Computed values

an O vacancy near the interface of Al2O3 on In-terminated InP(001) (0.1 Å into the amorphous Al2O3 from interface 1, the upper cation-terminated (001) face of InP against Al2O3) was studied in HISS (remark: one site in one model; a metastable level in HSE06; includes a wider rearrangement of the stack; the same calculation in HSE06 missed its lab check), where its transition level above valence band of InP (+1/0) equals 0.39 eV.